DFT results

PBEsol ΔSCF on r2SCAN+rVV10 geometries predicts that a surface Rh atom (bonded to 9 Rh, and to 2 C of the adsorbate; level with the adsorbate-free surface's top heavy atom; one of 3 alike) beside the adsorbed product of the step C5H5* → C5H4* + H* (earlier: Cp is adsorbed alone) on clean Rh(111) (surface coverage 1.01 nm⁻²) (remark: its lab check passed, but had no case like this; the product may have lower forms) has a Rh 3d5/2 core-level binding energy relative to E_F (calibrated against one experimental peak) of 307.17 eV and a Rh 3d5/2 binding energy shift relative to the substrate peak of -0.05 eV.
r2SCAN meta-GGA predicts that the recoil ejection of F from the surface of TiN(100), initially bare, with N swapped for 3 F at 8.4 nm⁻² (F knocked outward at 0° to the surface normal, no atom higher, 1 F-Ti bond to the substrate, 0.71 nm² supercell at 0 K) has a F–Ti bond length to the surface before the recoil of 1.78 angstrom, a Bader charge on the kicked F atom before the kick of -0.63 e and an average net atomic charge (Bader) per Ti atom bonded to it before the recoil is applied of 2.08 e.
PBEsol on rescaled r2SCAN geometries (VASP) predicts that interstitial Cr at the coherent twin boundary on (111) in Ge in Fd-3m (charge +1, relative to its lowest site in the bulk) (remark: not checked against measurements) has a segregation energy at a site with 6 germanium neighbours, 0.0 Å from the fault centre of -0.004 eV.
r2SCAN on HSE06 geometries predicts that the Mg_In-Ge_In complex in bixbyite indium oxide (charge +1, spin 1/2, on the In site with 6 O at a mean 2.18 Å and the In site with 6 O at a mean 2.19 Å, about C1 symmetry, nucleus: In with 6 O at 2.11 to 2.29 Å, 2.29 Å from the atom with the most spin) (remark: a lower, rearranged state exists; the isotropic part lacks core polarization) has an isotropic hyperfine coupling constant a_iso for ¹¹⁵In of -63.8 MHz and a ¹¹⁵In anisotropic HF coupling A_aniso (A∥ = A_iso + 2A_aniso) of -2.35 MHz.
r2SCAN+rVV10 gives the band of the bend of OH bonded to Si (mixed with the Si-O stretch of OH bonded to Si; motion of the slab's own bonds; the lower in wavenumber of 2 such; one mode per cell) at the reacting site before the step O-SiMe3* + ZrCl4 → O-ZrCl3* + SiMe3Cl (earlier: SiMe3(NMe2) binds at O-H and loses NMe2 as HNMe2) on α-cristobalite SiO2(101) slab bearing 4.9 single silanols (≡Si-OH) per square nanometer of surface (in-plane cell area of 1.6 nm²) (remark: not checked against measurements) an out-of-plane IR intensity per cell of 0.4 km/mol.
HSE06 hybrid DFT predicts that the V_Ga-Se_As complex in zinc-blende gallium arsenide in F-43m (charge 0, spin 1, about Cs symmetry, nucleus: As with 4 Ga at 2.45 to 2.47 Å, 4.08 Å from the atom with the most spin, mean of 2 alike) (remark: the ground state is unsure; the isotropic part lacks core polarization; in a test radical the isotropic part was over 25% off the all-electron value) has an isotropic part of the ⁷⁵As hyperfine interaction of 8.59 MHz and a b(⁷⁵As) (anisotropic hf term, A∥ = a + 2b) of 9.13 MHz.
HSE06 hybrid DFT gives a Ge atom (bonded to 1 H at 1.66 Å and 3 Ge at 2.44 to 2.45 Å; bonded to the added H; 6.2 Å into the Ge from the interface) at interstitial H (charge +1; 7.3 Å into the Ge from the interface) in a stack of GeO2 on (001)-oriented Ge (remark: one small model of the interface) a Ge IAO charge (ground state) of 0.18 e.
r2SCAN+rVV10 on rev-vdW-DF2 geometries gives an ordered monolayer of the carboxylic acid C8H8O2 (R-COOH → RCOO* + ½ H2, R = benzyl) on clean Co(0001) (3.81 × 10¹⁴ molecules/cm², 2 per cell) (remark: not checked against measurements) an energy of reaction per attached molecule starting from the unfunctionalised substrate and the gas (negative if downhill) of -1.59 eV and a work function Φ of the uncoated substrate of 5.12 eV.
r2SCAN+rVV10 gives a rutile TiO2 supercell (8 formula units) containing 2 interstitial Li plus 2 La substituting for Ti (most stable configuration found, fully relaxed cell, P1 symmetry) (remark: not checked against measurements; the rutile cell is partly reconstructed; another form of the cell is lower in this method) an average Ti–ligand bond length of 1.883 angstrom, a minimum first-shell bond length R_min of Ti of 1.719 angstrom, an effective number of neighbours coordinating titanium of 4.6, a largest Ti displacement magnitude u_max from ideal positions of 0.78 angstrom, an average La–ligand bond length of 2.485 angstrom and a minimum first-shell bond length R_min of La of 2.328 angstrom.
DD-RSH-CAM gives a ruthenium substitutional on cerium in fluorite CeO2 (remark: not converged with the cell's size; less sure for a partly filled d or f shell; r2SCAN misplaces the host's 4f levels; a charge may not be stable) a trap level E_t − E_v (3−/2−) of 3.69 eV and a trap depth E_c − E_t (3−/2−) of 1.45 eV.
RPBE//r2SCAN+rVV10 predicts that the ligand transfer F* + SiBr4 → Br* + SiFBr3, which hands Br to a top Al atom (originally bonded to 4 F and 2 O) on amorphous AlOF model (surface area of 1.39 nm² per cell) (remark: r2SCAN+rVV10 missed its lab check on barriers; a lower path may exist; includes a rearrangement after desorption; one site of one small amorphous model; the barrier may be largely the molecule's release from another site; the starting site has a lower form) has an effective activation energy E_a,eff (largest uphill climb from any state to a later one, desorption included) of 2.16 eV.
HSE06 hybrid DFT predicts that Ga on Zr's site in monoclinic ZrO2 in P21/c (charge 0, spin 1/2, about C1 symmetry, nucleus: O with 1 Ga at 2.03 Å and 2 Zr at 2.03 to 2.05 Å, 2.71 Å from the atom with the most spin) (remark: a lower, rearranged state exists) has a ¹⁷O A-tensor eigenvalue of smallest magnitude of 1.31 MHz, a ¹⁷O HFC principal value A_ii (second largest in magnitude) of 1.40 MHz, a largest-magnitude principal value of the ¹⁷O hyperfine tensor of -9.79 MHz and a core contribution to the ¹⁷O Fermi contact term of 2.79 MHz.
HISS predicts that nitrogen on the oxygen site near the interface of a-Al2O3 on a-InGaZnO4 (depth in a-Al2O3 = 2.7 Å, relative to interface 1) (remark: one site in one model; a metastable level in HSE06; includes a wider rearrangement of the stack; the same calculation in HSE06 missed its lab check) has a (+3/+2) charge transition level above the a-InGaZnO4 VBM of 2.02 eV, a (+2/+1) charge transition level above the a-InGaZnO4 VBM of 2.70 eV, a (+1/0) charge transition level above the a-InGaZnO4 VBM of 2.39 eV and a (0/-1) charge transition level above the a-InGaZnO4 VBM of 1.89 eV.
r2SCAN meta-GGA predicts that a Zn atom (bonded to 5 O; 3.86 Å from the defect) at interstitial H (charge +1; as a hydroxyl; nearest metals Zn at 2.2 Å, Zn at 2.4 Å, Zn at 2.6 Å, Zn at 2.7 Å and In at 2.8 Å) in a-InZnO (In:Zn = 1:5) (remark: such values missed their lab check; a learned potential made the glass) has a nuclear quadrupole coupling constant C_Q of ⁶⁷Zn of 18.8 MHz and an EFG asymmetry parameter η of 0.45.
HSE06 hybrid DFT predicts that the H_i-Na_Cu complex in cuprite (cuprous oxide) (minimum-energy configuration at every charge state) (remark: the supercell may bias an open shell's anisotropy; it may have changed its form; not checked against measurements) has a (+1/0) charge transition level above the VBM at -1.5% hydrostatic volume change of 0.975 eV.
optB88-vdW//rev-vdW-DF2 gives the decomposition of HCOOH* to COOH* + H* over Ru(10-15) in the presence of coadsorbed cyclopentadienyl (Cp) at 1.8 nm⁻² (in-plane cell area 1.69 nm²) (remark: the same calculation in rev-vdW-DF2 missed its lab check on clean surfaces' barriers; no saddle, as the path falls straight to the products) a maximum energy along the proposed reaction path, relative to the adsorbed reactant of 0.06 eV and an E_max(proposed path) − E(separately adsorbed products) of 0.79 eV.
r2SCAN+rVV10//rev-vdW-DF2 gives AlH(CH3)2 adsorbed on Cl-precovered (5.6 nm⁻²) Al-terminated RuAl(100) (in-plane cell area 1.07 nm²) (remark: the same calculation in rev-vdW-DF2 missed its lab check on clean surfaces; the search may have missed a lower arrangement of the layer) an adsorption energy (negative values indicate binding) of -2.76 eV and a coverage-induced change in adsorption energy from the clean surface (positive if weaker) of -0.53 eV.
transition-state theory on ωB97M-V//PBE0-D3(BJ) predicts that the gas-phase reaction AlMeCl2 + HF → AlMeFCl + HCl (remark: not checked against measurements; the saddle lies below the separated products; the reactants first form a complex; the barrier from the reactants' complex may be much higher) has a log10 k_eff (s⁻¹) per molecule at 100 Pa co-reactant pressure and 200 °C of 6.5, a log10 k_eff (s⁻¹) per molecule at 100 Pa co-reactant pressure and 300 °C of 5.8 and a log10 k_eff (s⁻¹) per molecule at 100 Pa co-reactant pressure and 400 °C of 5.4.
harmonic transition-state theory on RPBE//rev-vdW-DF2 gives the surface reaction MoO2Br2_ads → MoOBr2_ads + O_ads on tetragonal MoSi2(110) terminated by both Mo and Si atoms (remark: it probably has a faster way to split; no saddle, as the path falls straight to the products) a log10 of the rate constant of the forward reaction in s⁻¹ at 200 °C of 10.4, a log10 of the rate constant of the forward reaction in s⁻¹ at 300 °C of 10.8, a log10 of the rate constant of the forward reaction in s⁻¹ at 400 °C of 11.1, a log10(k_rev/s⁻¹) at 300 °C, per site at unit coverages of 9.6 and a log10 of the reactive sticking coefficient at 300 °C of 0.0.
r2SCAN+rVV10 predicts that Co_6 cluster on the bare buckled-dimer Si(100) surface in its p(2×2) cell (lowest-energy structure found, unreacted with the surface) (remark: this method missed its lab check; an atom lies within the surface; a larger cell may hold a lower, longer shape; rests on an intact structure that is metastable against reacting with the surface; its magnetic state differs between methods; the reference is hcp Co, though this method puts fcc lower) has an energy per atom relative to the bulk metal of 0.54 eV.
HSE06 hybrid DFT gives In on Hf's site near the interface of amorphous HfO2 on amorphous InGaZnO4 (1.5 Å into the amorphous HfO2 from interface 1, at a site bonded to 6 O) (remark: one site in one model; a metastable level; this method missed its lab check; includes rebonding) an unrelaxed trap level (0 → -1, initial-state geometry) above the valence band top of amorphous InGaZnO4 of 2.45 eV, a lattice relaxation energy following the vertical 0 → -1 transition of 1.53 eV and a ΔQ (0/-1) of 10.6 amu^½ Å.
HSE06 hybrid DFT gives fluorine substituting for oxygen in amorphous indium gallium oxide with In:Ga = 1:2 (at an O site with original Ga–O bonds of 1.89 and 2.10 Å and In–O bonds of 2.21 and 2.24 Å) (remark: a learned potential made the glass; not checked against measurements; one site in one model; may include the glass's own relaxation) a Fermi level, counted upwards from the conduction band minimum, at which the ion takes two electrons and parts into a neutral O vacancy and a distant ion (charge +1) of 0.51 eV.
rev-vdW-DF2 gives atomic O adsorbed on Si-terminated Mo3Si(110) precovered with 17.7 O per nm² (in-plane cell area 1.35 nm²) (remark: the surface itself rearranges; the layer rearranges into a lower form than its reference; the layer has a lower arrangement that the search missed; may include a further rebuilding of the surface) a net charge of the adsorbed species by Bader analysis of -1.36 e, a work function change upon adsorption, ΔΦ of -0.08 eV and an ω_max of the adsorbate (harmonic) of 582 cm⁻¹.
transition-state theory on r2SCAN+rVV10 predicts that a single Ti adatom at a triangular-microfacet step edge (B step) on the (111) face of Ir (remark: this method missed its lab check on barriers; the program warned about an electronic state; the prefactor is assumed, and may be tenfold off) has a rate constant k(25 °C) per path for descent of the step by the exchange mechanism of 1.9 s⁻¹, a rate constant k(100 °C) per path for descent of the step by the exchange mechanism of 560 s⁻¹, a rate constant k(250 °C) per path for descent of the step by the exchange mechanism of 360000 s⁻¹ and a rate constant k(400 °C) per path for descent of the step by the exchange mechanism of 1.3e+07 s⁻¹.